Simulation summary

| crystal | space group | case | functional | remark | result | experiment |
|---|---|---|---|---|---|---|
| half-Heusler LuPtSb | - | - | PBEsol | - | mean atomic volume 22 Å³ per atom | - |
| rhombohedral TaWMoN<sub>3</sub> | R3 | +1.5% biaxial strain in the (0001) plane, other dimensions held | PET-MAD-S 1.6 (machine-learned potential) | without LO-TO splitting | highest phonon wavenumber at q = 0 (without LO–TO splitting) 488 cm-1 | - |
| monoclinic MnFe<sub>5</sub>Co | Cm | +1.5% biaxial strain in the (100) plane | SevenNet-l3i5 (machine-learned potential) | - | mean atomic volume 12 Å³ per atom | - |
| orthorhombic Na<sub>3</sub>PS<sub>2</sub>Se<sub>2</sub> | Fmm2 | - | r²SCAN | - | compression modulus 24 GPa | - |
| orthorhombic Ti<sub>3</sub>TaAl<sub>8</sub> | Imm2 | -2% biaxial strain in the (010) plane | EAM (force field) | doubtful: it relaxed to a cell whose proportions differ from the given one's by over 8% | mean atomic volume 17 Å³ per atom | - |
| rhombohedral Sn<sub>3</sub>S<sub>2</sub>Se<sub>4</sub> | R3 | - | PET-MAD-S 1.6+D3(BJ) (machine-learned potential) | - | second-order elastic constant C<sub>44</sub> 9.93 GPa; ν (Hill average) 0.274 | - |
| WMoTe4 | P21/m | - | PBE+D3(BJ) | - | shortest Mo–X distance (X in the first shell) 2.702 Å; distance from Mo to its farthest first-shell neighbor 2.872 Å | - |
| trigonal InGa<sub>3</sub>Te<sub>2</sub>Se<sub>2</sub> | P3m1 | -0.8% biaxial strain in the (0001) plane | SevenNet-0+D3(BJ) (machine-learned potential) | - | strain-induced change in total energy 0.819 meV per atom; average in-plane stress (tensile positive) -0.596 GPa | - |
| rhombohedral Co<sub>4</sub>GeSi<sub>3</sub> | R3 | - | r²SCAN | - | length of lattice vector a 6.254 Å; c-axis length 7.713 Å; mass density 7.485 g/cm3; average nearest-neighbour interatomic distance 2.310 Å; shortest Co–X distance (X in the first shell) 2.299 Å; distance from Co to its farthest first-shell neighbor 2.760 Å | - |
| trigonal Co<sub>5</sub>Cu | P-3m1 | +1.6% biaxial strain in the (0001) plane | MEAM (force field) | - | mean atomic volume 11 Å³ per atom | - |
| B11 ZrAg | - | -0.5% biaxial strain in the (100) plane | r²SCAN | - | c-axis length 6.569 Å; mass density 8.298 g/cm3; average nearest-neighbour interatomic distance 2.905 Å; shortest Zr–X distance (X in the first shell) 2.934 Å; distance from Zr to its farthest first-shell neighbor 3.502 Å; strain component in the direction normal to (100) 0.593 % | unstrained ZrAg (B11, P4/nmm): a = 3.471, c = 6.603 Å |
| orthorhombic GeSi<sub>2</sub>C<sub>2</sub>Sn | Imm2 | +0.75% biaxial strain in the (010) plane | LDA | - | DOS near E<sub>F</sub> (about ±0.2 eV) 0.249 states/eV per atom; strain-induced change in total energy 1.401 meV per atom; average in-plane stress (tensile positive) 1.962 GPa | - |
| TaNb6P7 | R-3m | - | PET-MAD-S 1.6 (machine-learned potential) | - | E<sub>f</sub> -0.7 eV per atom | - |
| rhombohedral TiBi<sub>2</sub>AlO<sub>6</sub> | R-3 | -1.2% biaxial strain in the (0001) plane | PBEsol | - | DOS near E<sub>F</sub> (about ±0.2 eV) 0.350 states/eV per atom; strain-induced change in total energy 3.417 meV per atom; average in-plane stress (tensile positive) -3.935 GPa | - |
| trigonal CdSiBi<sub>2</sub> | P3m1 | - | MACE-MPA-0 (machine-learned potential) | - | E<sub>f</sub> 0.3 eV per atom | - |
| orthorhombic CoNi<sub>2</sub>CuAl<sub>4</sub> | Pmmm | - | LDA | - | DOS near E<sub>F</sub> (about ±0.2 eV) 0.461 states/eV per atom | - |
| cubic FeAg<sub>3</sub> | Pm-3m | - | PBE | not the ground state | lowest ω<sub>opt</sub>(Γ) (< 0 if imaginary) 100.7 cm-1 | - |
| tetragonal bismuth antimonide (BiSb) | P4/mmm | started as P4/mmm | r²SCAN | - | mean atomic volume 32 Å³ per atom | - |
| rhombohedral tungsten disulfide | - | +1.6% uniaxial strain along [11-20], other dimensions held | MACE-MPA-0+D3(BJ) (machine-learned potential) | - | strain-induced change in total energy 3.653 meV per atom; uniaxial stress σ (positive in tension) 4.021 GPa | - |
| WMoS4 | - | sheet, +1% biaxial strain in its plane | PBE | - | calculated direct band gap 1.614 eV | - |
| tetragonal Sr<sub>2</sub>HfPbO<sub>6</sub> | P4/mmm | - | SevenNet-l3i5 (machine-learned potential) | - | mean atomic volume 15 Å³ per atom | - |
| monoclinic Mn<sub>3</sub>PdCu<sub>2</sub>Al<sub>6</sub> | P2/m | at 4.5 GPa | PBE | - | mean atomic volume 13 Å³ per atom | - |
| rhombohedral Pd<sub>4</sub>GeSi<sub>3</sub> | R3 | on the lattice of Ni4GeSi3 | TPSS | - | DOS near E<sub>F</sub> (about ±0.2 eV) 0.264 states/eV per atom | - |
| tetragonal PNbS<sub>4</sub> | I-4 | +2% biaxial strain in the (001) plane | PBEsol | - | lowest ω<sub>opt</sub>(Γ) (< 0 if imaginary) 96.84 cm-1 | - |
| tetragonal CdHgBr<sub>2</sub>I<sub>2</sub> | P-4m2 | -1% uniaxial strain along [110] | PBE+D3(BJ) | - | mean transverse strain ε<sub>trans</sub> 0.471 % | - |
| delta-hafnium nitride | - | on the lattice of ScN | PET-MAD-S 1.6 (machine-learned potential) | - | compression modulus 272 GPa | unstrained HfN (rock salt, Fm-3m): bulk modulus = 306 GPa |
| β-silicon nitride | P6<sub>3</sub>/m | +4.5% uniaxial strain along [11-20] | LDA (VWN) | - | calculated direct band gap 4.184 eV | unstrained Si3N4 (c (cubic), Fd-3m): band gap = 4.8 eV |
| hexagonal Ca<sub>2</sub>Cd<sub>2</sub>AlAs | P-6 | -0.5% biaxial strain in the (0001) plane | PBEsol | - | DOS near E<sub>F</sub> (about ±0.4 eV) 0.283 states/eV per atom; strain-induced change in total energy 0.369 meV per atom; average in-plane stress (tensile positive) -0.399 GPa | - |
| monoclinic Na<sub>2</sub>CoV<sub>3</sub>O<sub>10</sub> | Pm | - | r²SCAN | - | highest spin moment of any atom 2.810 μB | - |
| trigonal Sn<sub>2</sub>SSe<sub>3</sub> | P3m1 | on the lattice of Pt2SSe3 | HSEsol | doubtful: the step to a band edge, which was taken from another method's bands, may not hold here | calculated band-gap energy 0.0 eV | - |
| orthorhombic SRO (SrRuO<sub>3</sub>) | Imma | - | PBE | - | length of lattice vector a 5.567 Å; length of lattice vector b 7.876 Å; c-axis length 5.661 Å; mass density 6.333 g/cm3; average nearest-neighbour interatomic distance 2.100 Å | SrRuO3 (orthorhombic, Pnma): density = 6.484 g/cm³ |
| rhombohedral lanthanum yttrium oxide (LaYO<sub>3</sub>) | R3c | - | HSE06 | - | calculated band-gap energy 5.8 eV | - |